Simulation summary

Rb$_{2}$SnSb$_{2}$ [Ibam]; rSCAN (remark: doubtful: it includes the strain energy of another functional's geometry); E$_{form}$: -0.45 eV per atom
HfNbCSn [P$\bar{3}$m1]; RPA@r2SCAN; E$_{form}$: -0.69 eV per atom
Pt7LiCu4 [Pmm2]; DFT-r2SCAN (remark: doubtful: it includes the strain energy of another functional's geometry); E$_{form}$: -0.21 eV per atom
WMoIrCu [Pmm2]; DFT (LDA) (remark: doubtful: it includes the strain energy of another functional's geometry); E$_{form}$: -0.02 eV per atom
Cd$_{2}$Zn$_{5}$S$_{7}$ [R3m]; OFR2 (remark: doubtful: it includes the strain energy of another functional's geometry); E$_{form}$: -0.83 eV per atom
WPt$_{5}$ [P$\bar{6}$2m]; DFT-r2SCAN; E$_{form}$: -0.17 eV per atom
BaSr3Zr4O12 [Amm2]; LAK (remark: doubtful: it includes the strain energy of another functional's geometry); E$_{form}$: -3.65 eV per atom
InAlPAs [Pmm2]; DFT-PBEsol; E$_{form}$: -0.33 eV per atom
La$_{3}$Ag$_{2}$NiGa$_{2}$Sn [Ima2]; DFT-PBEsol; E$_{form}$: -0.51 eV per atom
W2SSeTe2 [No. 156]; r2SCAN+D3(BJ); E$_{form}$: -0.38 eV per atom
BiInTe$_{3}$ [R3m]; RPA@r2SCAN; E$_{form}$: -0.29 eV per atom
BaLaN [P4/nmm]; MS-B86bl (remark: doubtful: it includes the strain energy of another functional's geometry); E$_{form}$: -0.69 eV per atom
K$_{2}$Au$_{2}$SnTe$_{4}$ [C222]; WC (remark: doubtful: it includes the strain energy of another functional's geometry); E$_{form}$: -0.31 eV per atom
Ag$_{12}$In$_{3}$Bi [Im$\bar{3}$m]; vdW-DF-C09 (remark: doubtful: it includes the strain energy of another functional's geometry); E$_{form}$: 0.00 eV per atom
MnCo$_{5}$Ga$_{6}$ [Immm]; DFT-PBEsol; E$_{form}$: -0.28 eV per atom
boron monoselenide (BSe) [P6$_{3}$/mmc]; DFT (LDA); E$_{form}$: 0.98 eV per atom